1. monoclinic B8FeMn (No. 10): TPSS magnetization M 0.05 μ_B/atom
2. tetragonal Ag2AlFe2Ga3Rh8 (No. 139): DFT (r2SCAN) electronic DOS in a window of about ±0.4 eV centered on the Fermi energy 0.436 states/eV per atom, spin polarization near the Fermi level -20.54 %, largest local spin magnetic moment μ_spin 3.380 μ_B
3. rhombohedral C7Hf4Zr3 (No. 160): MGGAC electronic DOS in a window of about ±0.4 eV centered on the Fermi energy 0.121 states/eV per atom
4. FeCo4Al3 (P4/mmm), (110) surface, 10.0 Å film: DFT (LDA) magnetization M 0.58 μ_B/atom
5. rhombohedral CrLa2O6Zn (No. 148), Sb_Zn center, 1 of 4 replaced: DFT (r2SCAN) computed width of the largest electronic gap close to EF 1.164 eV, computed HOMO-LUMO gap 0.000 eV
6. (100) tetragonal CoRh2Sn surface (No. 139), 4.0 Å thick: PBEsol+SOC workfunction 4.73 eV
7. trigonal Al5In3N7P (No. 156), neutral V_Al center (site 5 of 5), 48 atoms per supercell, pure elements as reference: PET-OMAD-S (machine-learned potential) E_form 0.40 eV
8. AuAlClBr3 (P1): DFT (LDA) V/N 27.2 A^3/atom